Cu3Al in Pmmn, No. 59, pair made of carbon in an interstitial position and a missing aluminum atom, with b the longer of the a and b axes / r²SCAN + defect scattering theory (remark: not checked against measurements; only metastable, as the same atoms are lower as a pair; another form has nearly the same energy) / isotropic average of the dilute-limit defect resistivity per at.% 12.2 μΩ cm per at.% / dilute-limit defect resistivity per at.% for current along a 9.40 μΩ cm per at.% / dilute-limit defect resistivity per at.% for current along b 14.2 μΩ cm per at.% / dilute-limit defect resistivity per at.% for current along c 12.9 μΩ cm per at.%
aluminum in Fm-3m, No. 225, pair made of boron in an interstitial position and a vacancy / PBEsol + defect scattering theory / residual resistivity per atomic percent in the dilute limit 3.43 μΩ cm per at.%
Al3Zr in I4/mmm, interstitial N next to a vacancy of Zr, D023 structure / LAK + defect scattering theory (remark: not checked against measurements; another form has nearly the same energy) / isotropic average of the dilute-limit defect resistivity per at.% 46.7 μΩ cm per at.%
platinum dialuminide in Fm-3m, No. 225, N at a vacancy of Pt near Pt on Al's site / PBEsol + defect scattering theory (remark: not checked against measurements) / residual resistivity per atomic percent in the dilute limit 17.7 μΩ cm per at.%
nickel disilicide in Fm-3m, No. 225, C at a vacancy of Ni near Ni on Si's site / PBEsol + defect scattering theory (remark: not checked against measurements; the real crystal may never be dilute in its defects; may depend on the cell's size) / residual resistivity per atomic percent in the dilute limit 39.2 μΩ cm per at.%
Cu2Al3 in P-3m1, No. 164, rearranged defect that replaces one Cu with Cl / r²SCAN + defect scattering theory (remark: not checked against measurements; less reliable, as a host atom has left its site) / isotropic average of the dilute-limit defect resistivity per at.% 34.0 μΩ cm per at.% / dilute-limit defect resistivity per at.% for current along a 31.6 μΩ cm per at.% / dilute-limit defect resistivity per at.% for current along c 38.6 μΩ cm per at.%
Ru2Al3 in I4/mmm, No. 139, C at a vacancy of Al near Al on Ru's site / PBEsol + defect scattering theory (remark: not checked against measurements) / isotropic average of the dilute-limit defect resistivity per at.% 46.4 μΩ cm per at.%
lithium aluminide in Fd-3m, No. 227, rearranged defect that replaces one Al with C / r²SCAN + defect scattering theory (remark: not checked against measurements; may depend on the cell's size) / residual resistivity per atomic percent in the dilute limit 305 μΩ cm per at.%